DFT results

amorphous In2O3, reaction In-O + NH3 → In-NH2 + H-O of one molecule with one In-O bond, at one 2.15 Å bond picked as typical, with the attacked In bonded to 5 O, and the leaving O to 4 In at angles of 99°, 102° and 107° to the bond
functional: r2SCAN on r2SCAN+rVV10 geometries
remark: barely checked against measurements; a learned potential made the glass; other bonds change too; probably about 0.2 eV too low, to judge by coupled cluster on molecules; the search is unsure in glasses with a metal; the attacked bond doesn't fully break
transition-state energy (relative to the free gas and the empty glass): 2.72 eV

one Ti adatom on graphene stretched biaxially by 3%
functional: r2SCAN+rVV10
distance to the nearest C atom (at the easiest hop's saddle): 2.21 Å
height above the clean surface's outermost atom (at the easiest hop's saddle): 2.12 Å
Bader charge (at the easiest hop's saddle): 0.72 e
magnitude of its Hirshfeld spin moment (at the easiest hop's saddle): 2.85 μB

amorphous HfF$_{4}$ model, ligand transfer F* + Zn(CH3)2 → CH3* + ZnF(CH3), which hands CH3 to a top Hf atom (originally bonded to 6 F), 1.39 nm² cell
functional: transition-state theory on rev-vdW-DF2//r2SCAN+rVV10
remark: r2SCAN+rVV10 missed its lab check on barriers; one site of one small amorphous model; the products lie above the transition state
log10 of the rate of crossing the barrier in s⁻¹ (from the gas at 1 Torr, per free site, 150 °C): 2.6
log10 of the rate of crossing the barrier in s⁻¹ (from the gas at 1 Torr, per free site, 250 °C): 2.2
log10 of the rate of crossing the barrier in s⁻¹ (from the gas at 1 Torr, per free site, 350 °C): 2.0
log10 of the rate constant of crossing the barrier in s⁻¹ (from the start of the path, 150 °C): 11.3
log10 of the rate constant of crossing the barrier in s⁻¹ (from the start of the path, 250 °C): 11.5
log10 of the rate constant of crossing the barrier in s⁻¹ (from the start of the path, 350 °C): 11.7

anatase (titania), Cr replacing Ti (CrTi), net spin 2 μB at charge 0 and 3 μB at charge -1
functional: HSE06
remark: such energies were too low in their lab check
vertical emission energy if radiative (electron capture at charge 0): 0.70 eV
vertical photoionization energy (electron release from charge -1): 2.89 eV

an O vacancy with added S near the interface of amorphous HfO2 on amorphous InGaZnO4, 0.0 Å into the amorphous HfO2 from interface 1
functional: HISS
remark: one site in one model; includes a wider rearrangement of the stack; a lower structure may be missing; not checked against measurements
binding energy (positive if bound) relative to a free S atom (charge +2 before and after): 2.34 eV
binding energy (positive if bound) relative to a free S atom (Fermi level at the CBM of amorphous InGaZnO4): 4.19 eV

clean GaAs(110), reaction Sb(CH3)3(g) → Sb(CH3)2* + CH3* (dissociative adsorption; Sb(CH3)2 goes to the As atom and CH3 to the Ga atom) at two bonded surface atoms (bare Ga and bare As), 1.35 nm² cell
functional: r2SCAN+rVV10
remark: this method missed its lab check on barriers; a higher saddle may lie on the way
activation barrier (from the adsorbed state): 1.84 eV
transition-state energy (relative to the separated reactants): 0.70 eV
reverse barrier: 2.06 eV

amorphous gallium zinc oxide with an atomic Ga:Zn ratio of 2:1, Zn atom (bonded to 4 O; 4.00 Å from the defect) at interstitial H (charge +1; as a hydroxyl; nearest metals Zn at 2.4 Å, Ga at 2.4 Å, Ga at 2.5 Å, Zn at 2.6 Å and Ga at 2.7 Å)
functional: r2SCAN
remark: such values missed their lab check; a learned potential made the glass
quadrupole coupling C_Q of ⁶⁷Zn: 17.3 MHz
field-gradient asymmetry η: 0.67

W-site Na in amorphous W$_{64}$B$_{20}$N$_{16}$, mean over sites
functional: r2SCAN
remark: a learned potential made the glass
Bader charge of Na: 0.76 e
Bader volume of Na: 6.2 Å³
magnetic moment of Na: 0 μB
distance from Na to its nearest atom: 2.19 Å